First-principles data

Calculations on stannite CuZn$_{2}$InS$_{4}$ with HSE06+D3 yield a net spin moment of 0.0 Bohr magnetons per atom.
Calculations on spinel magnesium chromite with r2SCAN+U+rVV10 yield a net spin moment of 0.0 Bohr magnetons per atom.